Computed values

Al2Ni2ScTa in #36; r2SCAN meta-GGA; ρ 7.58 g/cm3; energy above the lowest-energy combination of other phases 101 meV/atom; cohesive energy 5.22 eV/atom; DOS at E_F 0.72 per eV per atom
CaO4Rh2 in #62; r2SCAN meta-GGA; ρ 6.79 g/cm3; energy above the lowest-energy combination of other phases -45 meV/atom; cohesive energy 5.14 eV/atom
B1 KF(100)/cubic Rb2PbCl6(100); r2SCAN+rVV10; ideal work of separation 0.198 J/m^2; shortest distance across the interface 2.72 Å; interfacial dipole energy -0.220 eV
Ir3Ti on amorphous ZrO2; r2SCAN meta-GGA (remark: a learned potential made the glass); work function of the separated electrode 4.35 eV; unrelaxed work of separation 2.54 J/m^2
P63/mmc Zr(10-10) on P63mc AlN(10-10); r2SCAN+rVV10; shortest distance across the interface 2.09 Å; interfacial dipole energy -0.344 eV
junction between Ge and Al0.875Ga0.125As0.8125Sb0.1875 on a (110) GaAs substrate; HSE06+SOC (remark: this method failed a lab check: barrier for electrons); CBO (Al0.875Ga0.125As0.8125Sb0.1875 relative to Ge) -0.0554 eV
orthorhombic PtGe(011) deposited on hexagonal BeO(10-10); r2SCAN+rVV10 with HSE06 band edges (remark: this method failed a lab check: a barrier's change between two metals on one substrate); n-SBH 5.25 eV; p-SBH 4.34 eV
Cu host with Zr solute at T = 550 K; r2SCAN meta-GGA; grain boundary segregation free energy -1.05 eV; grain boundary segregation energy for the lowest-energy site -1.22 eV; misfit volume ΔV 11.8 Å³
cubic RhSi(110) deposited on tetragonal SnO2(100); r2SCAN+rVV10 with HSE06 band edges (remark: this method failed a lab check: a barrier's change between two metals on one substrate); n-SBH -0.368 eV; p-SBH 3.22 eV
film of cubic SrF2(111) on tetragonal Ba2SnO4(001); r2SCAN+rVV10 with HSE06 band edges; VBO (SrF2 relative to Ba2SnO4) -4.12 eV; CBO (SrF2 relative to Ba2SnO4) 0.532 eV
BeNi2Zn in #123, partner: GaN(10-10), face: (1 0 0); r2SCAN meta-GGA; W_ad on GaN(10−10) (r2SCAN) 2.59 J/m^2
Fm-3m Au(111) on F-43m BAs(111)B, fit 2; r2SCAN+rVV10 with HSE06 band edges (remark: this method failed a lab check: a barrier's change between two metals on one substrate); n-SBH 1.54 eV; p-SBH 0.217 eV